- low-density amorphous InGaZnO₄ (5.53 g/cm³), Ga atom (bonded to 4 O; 3.74 Å from the defect) at an O vacancy holding one H (charge +1; as H on metal; the missing O was bonded to 1 In, 1 Ga and 1 Zn; nearest metals Ga at 1.7 Å, Zn at 2.0 Å, In at 2.3 Å, Ga at 2.8 Å and Ga at 3.3 Å): DFT (r2SCAN) (remark: such values missed their lab check; a learned potential made the glass; includes a lasting rearrangement of the glass) quadrupole coupling C_Q of ⁷¹Ga 18.5 MHz, field-gradient asymmetry η 0.08